DFT results

compound & symmetry & case & theory & remark & result \\
\hline
tetragonal Rh2CuAl & P4/mmm, No. 123 & - & PBEsol+SOC & - & density of states within about 0.2 eV of the Fermi energy 0.996 states/eV per atom \\
Hf2CO & P4/mmm & - & HSE06 hybrid DFT & - & elastic modulus C13 90.04 GPa; elastic modulus C33 595.4 GPa; elastic modulus C44 115.1 GPa; Poisson's ratio (Hill) 0.247; longitudinal wave velocity of the polycrystalline aggregate 5.825 km s⁻¹; transverse acoustic velocity vT in polycrystalline form 3.377 km s⁻¹ \\
rhombohedral Mo3Co3Al2 & R32, No. 155 & at 8 GPa & DFT (PBEsol) & - & volume per atom 12.7 Å³/atom \\
In8P5Sb3 & Pm & - & PET-OMAD-S (machine-learned potential) & - & Voigt–Reuss–Hill shear modulus 22.94 GPa; VRH Young's modulus 60.17 GPa; Poisson's ratio (Hill) 0.312; calculated Vickers hardness (empirical relation) 3.463 GPa; longitudinal wave velocity of the polycrystalline aggregate 3.999 km s⁻¹; transverse acoustic velocity vT in polycrystalline form 2.092 km s⁻¹ \\
tetragonal ZrScPd4Zn6 & I4mm, No. 107 & - & r2SCAN meta-GGA & - & formation enthalpy -0.48 eV per atom \\
orthorhombic HfAgInSn & Pmmm, No. 47 & - & DFT (PBEsol) & - & bulk elastic modulus 101 GPa \\
tetragonal BeZnSnPbSb4 & I-4, No. 82 & - & r2SCAN meta-GGA & - & volume per atom 30.4 Å³/atom \\
tetragonal Fe5Ni & P4/mmm, No. 123 & - & PET-OMat-S (machine-learned potential) & not the ground state & elastic modulus C11 297.5 GPa; elastic modulus C12 34.21 GPa; elastic modulus C13 106.1 GPa; elastic modulus C33 203.5 GPa; elastic modulus C44 55.56 GPa \\